Computed values

According to GFN1-xTB (tight binding), Ge5Si (space group P-3m1) has an elastic stiffness constant C44 of 33.00 GPa, a VRH Poisson's ratio of 0.281, a Vickers hardness predicted by an empirical model of 5.451 GPa, a polycrystalline longitudinal sound velocity of 5.119 km/s, a shear sound speed (polycrystalline) of 2.825 km/s and a Debye temperature from elastic constants of 325.2 K.

According to GFN1-xTB (tight binding), Ga7P4As3 (space group R3, No. 146) has an elastic stiffness constant C44 of 28.62 GPa, a VRH Poisson's ratio of 0.286, a Vickers hardness predicted by an empirical model of 4.809 GPa, a polycrystalline longitudinal sound velocity of 4.968 km/s, a shear sound speed (polycrystalline) of 2.722 km/s and a Debye temperature from elastic constants of 317.3 K.